Task: estimate the r2SCAN-D4/SMD//B3LYP-D4 with 12 explicit outer waters result for the reaction [Ge(OH)6]²⁻ + C2H5NO2 ⇌ [Ge(C2H4NO2)(OH)5]²⁻ + H2O in aqueous solution (ligand, in any protonation state: glycinate) (remark: not checked against measurements, and ωB97M-V/SMD's mean absolute error on binding constants is 1.8 log units).
Answer: log10(K_eq) at T = 25 °C -0.3